DFT results

r2SCAN gives a Zn atom (bonded to 5 O; 2.90 Å from the defect) at an O vacancy holding two H (charge +2; as one H on metal and a hydroxyl; the missing O was bonded to 1 In, 1 Ga and 1 Zn; nearest metals In at 2.0 Å, Ga at 2.0 Å, Zn at 2.5 Å, Zn at 2.9 Å and Ga at 2.9 Å) in melt-quenched amorphous InGaZnO4 (quench rate 3 K/ps) (remark: such values missed their lab check; a learned potential made the glass) a quadrupole coupling C_Q of ⁶⁷Zn of -15.3 MHz and a field-gradient asymmetry η of 0.62.

LAK on r²SCAN geometries predicts that a Zn atom (bonded to 4 O; 2.43 Å from the defect) at interstitial H (charge -1; as H on metal; nearest metals In at 1.7 Å, Zn at 2.4 Å, Zn at 2.4 Å, Zn at 2.5 Å and In at 2.8 Å) in amorphous InGaZnO_x (In/Ga/Zn molar ratio 3/1/2) (remark: such values missed their lab check; a learned potential made the glass; usually not the lowest form at this charge) has a quadrupole coupling C_Q of ⁶⁷Zn of 26.8 MHz.

LAK on r²SCAN geometries predicts that a Zn atom (bonded to 3 O and 1 H; to 4 O without the defect; 2.02 Å from the defect) at an O vacancy holding one H (charge +1; as H on metal; the missing O was bonded to 4 Zn; nearest metals Zn at 2.0 Å, Zn at 2.0 Å, Zn at 2.0 Å, Zn at 3.0 Å and Zn at 3.4 Å) in amorphous InGaZnO_x (In/Ga/Zn molar ratio 1/1/4) (remark: such values missed their lab check; a learned potential made the glass) has a quadrupole coupling C_Q of ⁶⁷Zn of 38.0 MHz.

LAK on r²SCAN geometries predicts that a Zn atom (bonded to 5 O at 1.96 to 2.27 Å) in amorphous InGaZnO_x (In/Ga/Zn molar ratio 5/1/6) (no defects, quench #1) (remark: such values missed their lab check; a learned potential made the glass; the sign means little, as η is near 1) has a quadrupole coupling C_Q of ⁶⁷Zn of -24.3 MHz.

LAK on r²SCAN geometries gives a Zn atom (bonded to 4 O; 2.47 Å from the defect) at an O vacancy holding two H (charge +2; as one H on metal and a hydroxyl; the missing O was bonded to 3 In and 1 Ga; nearest metals Ga at 1.8 Å, In at 2.3 Å, In at 2.3 Å, In at 2.3 Å and In at 3.5 Å) in amorphous InGaZnO_x (In/Ga/Zn molar ratio 5/1/3) (remark: such values missed their lab check; a learned potential made the glass) a quadrupole coupling C_Q of ⁶⁷Zn of 16.5 MHz.

r²SCAN with semicore states gives a Zn atom (bonded to 4 O at 1.96 to 2.03 Å) (the lower in coupling of 2 such) in amorphous Ga-Zn oxide (Ga:Zn = 1:5) (defect-free, quenched sample 1) (remark: such values missed their lab check; a learned potential made the glass) a quadrupole coupling C_Q of ⁶⁷Zn of -18.8 MHz.

r2SCAN gives a Zn atom (bonded to 4 O; 3.61 Å from the defect) at an O vacancy (charge 0; the missing O was bonded to 1 Ga and 3 Zn; nearest metals Zn at 1.5 Å, Zn at 1.6 Å, Zn at 1.9 Å, Ga at 2.6 Å and Zn at 3.1 Å) in amorphous InGaZnO_x (In/Ga/Zn molar ratio 1/3/6) (remark: such values missed their lab check; a learned potential made the glass; includes a lasting rearrangement of the glass) a quadrupole coupling C_Q of ⁶⁷Zn of 28.9 MHz and a field-gradient asymmetry η of 0.58.